Simulation summary

Crystal & Space group & System & Functional & Remark & Result \\
\hline
In$_{3}$GaN$_{4}$ & Pmn2$_{1}$ & - & PBEsol & - & volume 14.3 Å³ per atom \\
NiCu3 & P4/mmm & - & LDA & doubtful: it includes the strain energy of another functional's geometry & energy of formation 0.02 eV per atom \\
HfCdO$_{3}$ & R$\bar{3}$ & biaxial ε$_{∥}$ = +1.6%, (10$\bar{1}$0) plane & PET-OMAD-S (machine-learned potential) & - & lowest optical phonon at the zone centre (negative if imaginary) 93.82 cm⁻¹ \\
Co$_{2}$Zr$_{2}$Ca & I4/mmm & - & HISS & - & lowest optical phonon at the zone centre (negative if imaginary) 120.0 cm⁻¹ \\
HgMgO$_{2}$ & R$\bar{3}$m & at p = 12 GPa & HSE06 & doubtful: two programs disagree under PBEsol & shortest distance from Hg to its first shell of neighbours 1.957 Å; longest distance from Hg to its first shell of neighbours 1.957 Å \\
YAgCa$_{2}$ & P4mm & lattice parameters set to Ca$_{2}$MgY values & HISS+SOC & - & density of states within about 0.2 eV of the Fermi level 0.930 states/eV per atom; mean Fermi velocity 3.285 10⁵ m/s \\
NaSrTeI & R3m & - & WC & - & volume 35.9 Å³ per atom \\
Sc$_{3}$S$_{2}$ & R$\bar{3}$m & +4.5% [11$\bar{2}$0]/[0001] shear strain & r²SCAN & - & density of states within about 0.2 eV of the Fermi level 0.862 states/eV per atom; energy relative to the unstrained cell 7.012 meV/atom; shear stress 2.467 GPa \\
TaAlIr3 & Cmcm & - & optB88-vdW & - & density of states within about 0.2 eV of the Fermi level 0.452 states/eV per atom \\
Ba2PdSe & R-3m & - & vdW-DF2 & - & energy of formation -1.63 eV per atom \\
LiGaSSe & I212121 & - & PBEsol+D3 & - & calculated band gap 2.59 eV \\
CrMgCl$_{6}$ & R$\bar{3}$ & - & r²SCAN & - & net moment 0.25 μB per atom \\
ZrTa3Ge2 & I4mm & - & LDA & - & density of states within about 0.2 eV of the Fermi level 0.378 states/eV per atom \\
GeSi3 & Pmn21 & - & r2SCAN+SOC & - & calculated band gap 0.71 eV \\
ReNbS$_{3}$Se & P3m1 & - & rVV10 & - & lowest optical phonon at the zone centre (negative if imaginary) 26.57 cm⁻¹ \\
Hf4ZnGaN2 & P-6m2 & - & SevenNet-0 (machine-learned potential) & - & energy of formation -1.08 eV per atom \\
SnZnAuTi & Pmmm & - & HSE06 & - & bulk modulus 118 GPa \\
TiSnPt2S7Te & Cm & - & LDA & doubtful: it includes the strain energy of another functional's geometry & energy of mixing from Sn2Pt2S7Te and Ti2Pt2S7Te in the Cm structure 14.44 meV/atom \\
CsNaHgF6 & P312 & - & PBEsol & doubtful: two programs disagree under PBEsol & lowest optical phonon at the zone centre (negative if imaginary) 16.65 cm⁻¹ \\
Ni$_{7}$Ru & Fm$\bar{3}$m & - & SevenNet-0 (machine-learned potential) & - & longitudinal speed of sound in a polycrystal 6.083 km/s; transverse speed of sound in a polycrystal 2.852 km/s; elastic Debye temperature 426.4 K \\
ZrS$_{3}$ & P2$_{1}$/m & +3% strain applied along the [010] axis & PET-OMat-S+D3(BJ) (machine-learned potential) & - & energy relative to the unstrained cell 7.320 meV/atom; uniaxial stress, positive in tension 3.785 GPa \\
Sn$_{2}$InAg & Pmm2 & - & PBEsol & - & volume 23.5 Å³ per atom \\
Zn$_{2}$Rh$_{3}$Sb & P$\bar{3}$m1 & - & r²SCAN & - & volume 14.5 Å³ per atom \\
Hg$_{2}$Cd$_{3}$Se$_{2}$Te$_{3}$ & R3m & - & r2SCAN+D3(BJ) & - & energy of formation -0.44 eV per atom \\